First-principles data

DFT-r2SCAN gives tetragonal Mn₄LuSi₂ (#136) an incompressibility of 78 GPa. DFT-r2SCAN predicts that tetragonal FeGeSi (#129) has a maximum local magnetic moment of 1.08 μB, a magnetic polarization J of 0.00 T, a spin polarization ratio at the Fermi energy (absolute value) of 0.00 % and a lowest energy among non-FM spin configurations, referenced to FM of -28 meV per magnetic atom. DFT-r2SCAN predicts that tetragonal Au₂GeP₂ (#109) has a calculated electronic band gap of 0.00 eV. DFT-r2SCAN gives Ti6Mn6Fe3Ga2Si (P-3m1) an incompressibility of 111 GPa. DFT-r2SCAN predicts that monoclinic MoSr₂OS₃ (#7) has a calculated density of 4.25 g/cm3, an E_hull (compound itself excluded from the hull) of 94 meV atom⁻¹ and a crystal binding energy relative to isolated atoms of 4.99 eV/atom. DFT-r2SCAN gives the orthorhombic BeCN₂ (0 1 0) surface (#62) a specific surface energy of 0.06 J/m2. DFT-r2SCAN gives tetragonal Al₂AgFe (#123) a maximum local magnetic moment of 1.48 μB, a magnetic polarization J of 0.00 T, a spin polarization ratio at the Fermi energy (absolute value) of 0.00 % and a lowest energy among non-FM spin configurations, referenced to FM of -92 meV per magnetic atom. DFT-r2SCAN gives Li2Nb3O3 (C2/m) an E_form of -1.92 eV/atom. rev-vdW-DF2 gives monoclinic Ta₃Ba₂K₇Se₁₅ (#4) a mean atomic volume of 27.5 Å^3/atom. r2SCAN+rVV10 predicts that trigonal Cu₄Y₃ErGe₄ (#164) (remark: 4f moments left out) has a magnetic moment per atom of 0.00 Bohr magnetons per atom. DFT-r2SCAN gives triclinic NbMg₃O₅ (#1) an E_hull (compound itself excluded from the hull) of 52 meV atom⁻¹ and a crystal binding energy relative to isolated atoms of 5.75 eV/atom. DFT-r2SCAN predicts that cubic manganese diantimonide (#205) has a calculated density of 6.80 g/cm3, an E_hull (compound itself excluded from the hull) of 75 meV atom⁻¹, a crystal binding energy relative to isolated atoms of 2.84 eV/atom and a density of states at the Fermi energy of 0.29 per eV per atom. DFT-r2SCAN gives rhombohedral Sn₄Fe₃V₃ (#160) an E_form of 0.03 eV/atom. r2SCAN+rVV10 predicts that triclinic MoSnAu₂S₆ (#1) has a calculated density of 5.84 g/cm3, an E_hull (compound itself excluded from the hull) of 48 meV atom⁻¹ and a crystal binding energy relative to isolated atoms of 4.00 eV/atom. r2SCAN+rVV10 predicts that Zn2ZrTiTe6 (Pm) (no spin) has an E_form of -0.72 eV/atom. r2SCAN+rVV10 predicts that triclinic K₂SiC₂₃NPF₁₂ (#1) has a shear modulus G of 55.4 GPa and an elastic modulus (E) of 136 GPa.